## Sc4CNSe2 in P2/m
HISS results
density of states within about 0.4 eV of the Fermi level: 0.233 states/eV per atom

## La5InTe4 in I4/m
DFT-r2SCAN results
density of states within about 0.4 eV of the Fermi level: 0.494 states/eV per atom

## Ba3In2Sn3 in Cmcm
DFT-HSE06 results
density of states within about 0.4 eV of the Fermi level: 0.270 states/eV per atom
shear modulus (Hill average): 20.20 GPa
Young's modulus (Hill average): 49.85 GPa
Poisson's ratio (Hill average): 0.234

## Cu2AlTeSe2 in Cmc21
DFT-HSE06 results
density of states within about 0.4 eV of the Fermi level: 0.444 states/eV per atom

## MgCo2BiO6 in R3, neutral Co vacancy (site 1 of 2), 40-atom cell
DFT-r2SCAN results
density of states within about 0.4 eV of the Fermi level: 0.174 states/eV per atom

## alpha′-Ag3In, Bi on the In site, 1 in 8
DFT (LDA) results
remark: doubtful
density of states within about 0.4 eV of the Fermi level: 0.330 states/eV per atom

## Sc4InN3 in P63/mmc, Zr on the Sc site (3-fold site), 1 in 24
DFT-r2SCAN results
density of states within about 0.4 eV of the Fermi level: 0.252 states/eV per atom

## HgGeSe in P3m1, Cd on the Hg site, 1 in 9
rVV10 results
density of states within about 0.4 eV of the Fermi level: 0.217 states/eV per atom

## TaSe2 in P-6m2, Ge on the Se site (site 1 of 4), 1 in 24
rVV10 results
density of states within about 0.4 eV of the Fermi level: 0.681 states/eV per atom

## HfSTe in P-3m1
rVV10 results
remark: doubtful
density of states within about 0.4 eV of the Fermi level: 0.281 states/eV per atom

## CaV3Sb4 in Fmmm
DFT-HSE06 results
density of states within about 0.4 eV of the Fermi level: 0.561 states/eV per atom

## BaZnAl3 in I4mm, neutral Zn vacancy, 45-atom cell
DFT-r2SCAN results
density of states within about 0.4 eV of the Fermi level: 0.347 states/eV per atom